amorphous mixed oxide of indium, gallium and zinc in the atomic proportions 1:3:2, O atom (bonded to 2 In and 2 Ga; 3.93 Å from the defect) at an O vacancy (charge +2; the missing O was bonded to 2 Ga and 1 Zn; nearest metals Ga at 2.3 Å, Zn at 2.7 Å, Ga at 3.2 Å, Ga at 3.4 Å and Zn at 3.5 Å) / LAK on r²SCAN geometries (remark: such values missed their lab check; a learned potential made the glass) / oxygen-17 quadrupolar coupling C_Q 2.73 MHz
GaAs (F-43m) with O on 6.25% of the As sites (1.4×10²¹ cm⁻³), periodic array of neutral dopants, at the undoped r2SCAN lattice / r2SCAN / mean stress-free linear lattice strain -0.915 % / fractional lattice constant change divided by dopant number density -6.67 Å^3
low-density a-InGaZnO4 model with ρ = 5.24 g·cm⁻³, O atom (bonded to 2 Ga and 1 Zn; 3.15 Å from the defect) at interstitial H (charge -1; as a hydroxyl; nearest metals Zn at 2.4 Å, Zn at 2.4 Å, Ga at 2.6 Å, In at 2.9 Å and In at 3.5 Å) / HSE06 on r²SCAN geometries (remark: such values missed their lab check; a learned potential made the glass; it may ionize in a larger cell; metals trap two of the electrons, and in HSE06 such forms are almost never as stable as charge +1) / oxygen-17 quadrupolar coupling C_Q 5.59 MHz
gas-phase dissociation GeMe2I2⁺ (rearranged) → GeMe2I⁺ + I / ωB97M-V//ωB97X-D3(BJ) (remark: not checked against measurements) / energy change on dissociation at 0 K 0.87 eV
free-standing (101) slab of tetragonal (P42/nmc) Hf0.5Zr0.5O2 with 8 cation layers, indexed on a 3.6 × 3.6 × 5.2 Å cell, Hf and Zr in alternate planes, in-plane lattice relaxed, with areas as cut, bare / r²SCAN+rVV10 (remark: not checked against measurements) / interplanar spacing of cation planes 7 and 8, indexed from the surface with the higher vacuum energy level 2.966 Å
the gas-phase dissociative ionization e⁻ + SOI2 → SI2⁺ + O + 2 e⁻ / PBE0-D3(BJ)//ωB97X-D3(BJ) (remark: not checked against measurements) / thermodynamic threshold (T = 0 K) 12.45 eV
polar orthorhombic (Pca21) ZrO2 with Ca on 3.12% of the cation sites and Mo on 3.12% of the cation sites, stress-free, one quasi-random Zr30CaMoO64 cell / HSE06 on r²SCAN+rVV10 geometries (remark: not checked against measurements) / theoretical E_g (counting any defect levels) 3.13 eV
gaseous TaO2I, name: iododioxotantalum / ωB97M-V without VV10//ωB97X-D3(BJ) (remark: not checked against measurements) / orientationally averaged static electronic polarizability 11.4 Å^3
decomposition of surface-bound Mo((CH3)3CN) to adsorbed Mo and adsorbed (CH3)3CN on molybdenum (110) / r²SCAN+rVV10//rev-vdW-DF2 (remark: the same calculation in rev-vdW-DF2 missed its lab check; a bond is so stretched that an adsorbate may be little more than its pieces; a ligand is bound by another atom than usual; the saddle has no imaginary mode on a rigid slab; the barrier may be far too high, as the path may not begin at the reactant's lowest pose) / transition-state energy relative to the adsorbed reactant 0.57 eV
otherwise clean Si(001)-(2×1) surface, reaction Cl* + H* → HCl(g) (recombinative desorption) at facing atoms of two dimer rows (Ge-Cl and Ge-H), in-plane supercell area 2.36 nm² / transition-state theory on r²SCAN+rVV10 (remark: this method missed its lab check on barriers; a state with two lone dangling bonds may have a lower, spin-polarized form; the products lie above the transition state) / log10 k (k in s⁻¹) at 400 °C 2.7 / log10 k (k in s⁻¹) at 600 °C 5.2 / log10 k (k in s⁻¹) at 800 °C 6.8 / log10 k (k in s⁻¹) at 1000 °C 7.8
cleavage of bromine from surface-bound Al(CH3)3Br, with Al(CH3)3 and Br both staying adsorbed, on Al3Ta(110) terminated by aluminum / harmonic transition-state theory on rev-vdW-DF2 (remark: this method missed its lab check on barriers; only an estimate, as no saddle converged) / log10 of the forward rate coefficient in s⁻¹ at 200 °C 10.9 / log10 of the forward rate coefficient in s⁻¹ at 300 °C 11.4 / log10 of the forward rate coefficient in s⁻¹ at 400 °C 11.8 / log10(k_rev/s⁻¹) at 300 °C, per site at unit coverages 8.5
gas-phase reaction CH3C(CH2)CCH → CH2C(CH2)CCH + H / a collision-limit estimate on ωB97M-V//PBE0-D3(BJ) with Lindemann falloff (remark: not checked against measurements) / log10(k_max / s⁻¹) at 300 °C in 100 Pa N2, with k_max an upper bound on the rate constant -17.6
the reaction SiH4* + Cl* → SiH3* + HCl* on Si-terminated MnP-type RhSi(011) (axes b < a < c) / rev-vdW-DF2 (remark: not checked against measurements) / ΔE_rxn (species adsorbed separately) 0.30 eV
Cl-on-S substitutional defect in suspended monolayer 2H-MoS2 subjected to 2% equibiaxial tension / dielectric-dependent range-separated hybrid r²SCAN (remark: a charge is only barely stable) / thermodynamically stable charge state with the Fermi level at mid-gap 1 e / maximum stable defect charge q_max 1 e / lowest accessible stable charge state q -1 e
O + Y system (two neutral atoms in free space), lowest electronic state found, relative to the separated-atom limit / scalar-relativistic Hartree-Fock (remark: not checked against measurements) / interaction potential at an internuclear distance of 1 Å 41.07 eV / interaction potential at an internuclear distance of 1.1 Å 22.60 eV / interaction potential at an internuclear distance of 1.2 Å 11.61 eV / interaction potential at an internuclear distance of 1.3 Å 4.873 eV / interaction potential at an internuclear distance of 1.4 Å 0.681 eV / interaction potential at an internuclear distance of 1.5 Å -1.874 eV
gas-phase reaction Nb(NtBu)(NEt2)3 + HF → Nb(NtBu)F(NEt2)2 + HNEt2 / PBE0-D3(BJ) / imaginary frequency of the transition state (absolute value) 263 cm-1 / TS F-H bond distance (cleaving bond) 1.106 Å / TS Nb-N bond distance (cleaving bond) 2.145 Å / R_TS(N-H) for bond formation 1.315 Å / R_TS(Nb-F) for bond formation 2.732 Å
F-43m InP host with tellurium incorporated at 3.12% of the phosphorus lattice positions (6.1×10²⁰ cm⁻³), neutral dopants in a periodic supercell, lattice constants fixed at the undoped r2SCAN+rVV10 values, without SOC / LAK on r²SCAN geometries (remark: not checked against measurements) / free electrons per dopant 1
SiBrI2 on the silicon-terminated (021) surface of C49-phase TiSi2 (lattice parameters a < c < b) / rev-vdW-DF2 (remark: the surface itself rearranges; an adsorbate has partly split; some starts fell apart, so it may be short-lived) / nearest-neighbor distance from adsorbate Si to surface Si 2.34 Å / shortest adsorbate-to-substrate Si–Ti bond distance 2.59 Å / shortest adsorbate-to-substrate I–Ti bond distance 2.78 Å / shortest adsorbate-to-substrate I–Si bond distance 2.63 Å / r(Br–Si) within the adsorbate 2.28 Å / maximum Si-I bond length within the adsorbate 3.07 Å
α-quartz SiO2(0001) with 9.7 geminal silanols per nm², surface O atom (bonded to H, and to C of the adsorbate; accepting an H bond from O, donating an H bond to O; 0.7 Å above the adsorbate-free surface's top heavy atom) beside reacted CF2 (turned into CHF2O (with OH from the slab, on Si)), coverage 0.70 per nm² / PBEsol ΔSCF on r²SCAN+rVV10 geometries (remark: its lab check passed, but had no case like this; other products may be lower) / E_B(O 1s) (adsorbate-free surface E_vac = 0, calibrated to one experimental line) 539.07 eV / ΔE_B(O 1s) relative to the substrate line 1.09 eV
homogeneous gas-phase conversion of RhCl(CO)2 to Rh(N(CH3)2)(CO)2 by ligand exchange with Al(N(CH3)2)3 releasing Al(N(CH3)2)2Cl / ωB97M-V//ωB97X-D3(BJ) (remark: not checked against measurements) / enthalpy of reaction at 298 K -6.8 kJ/mol / Gibbs free energy change for the reaction at 100 °C and 1 bar -10.7 kJ/mol / Gibbs free energy change for the reaction at 200 °C and 1 bar -11.6 kJ/mol / Gibbs free energy change for the reaction at 300 °C and 1 bar -12.4 kJ/mol / Gibbs free energy change for the reaction at 400 °C and 1 bar -13.2 kJ/mol
the gas-phase ion-pair formation e⁻ + IrOI2 → IrI2⁺ + O⁻ + e⁻ / B2GP-PLYP-D3(BJ)//ωB97X-D3(BJ) (remark: not checked against measurements; a ground state's spin is unsure) / thermodynamic threshold (T = 0 K) 12.19 eV
isolated TiO2(100) slab of 5 cation planes built from the α-PbO2-like Pbcn phase, bare slab, Miller indices for a 4.5 × 5.5 × 4.9 Å cell / r²SCAN+rVV10 (remark: not checked against measurements) / mean QTAIM charge of the cations in cation plane 1 from the surface (top and bottom averaged) 2.24 e / mean QTAIM charge of the cations in cation plane 2 from the surface (top and bottom averaged) 2.35 e / mean QTAIM charge of the cations in cation plane 3 from the surface (top and bottom averaged) 2.36 e
H abstraction from AlH(N(CH3)3)* by the Rh(111) surface giving Al(N(CH3)3)* + H* / optB88-vdW//rev-vdW-DF2 (remark: this method puts whole depositions too far uphill) / ΔE_rxn (species adsorbed separately) -0.05 eV
hydroxylated monoclinic HfO2(-111), with 2.3 terminal OH and 2.3 bridging OH per nm², surface Hf atom (bonded to 6 O; 2.1 Å below the adsorbate-free surface's top heavy atom) beside the adsorbed product of the step O-H* + (O)2Hf(NMe2)2* → (O)3Hf(NMe2)* + HNMe2 (earlier: Hf(NMe2)4 binds at O-H and loses NMe2 as HNMe2, then the grafted group loses NMe2 as HNMe2 to another O-H), coverage 0.76 per nm² / HSE06 ΔSCF on r²SCAN+rVV10 geometries (remark: its lab check passed, but had no case like this; the product may have lower forms; less sure for a transition metal in a compound) / ΔE_B(Hf 4f7/2) relative to the substrate line 0.00 eV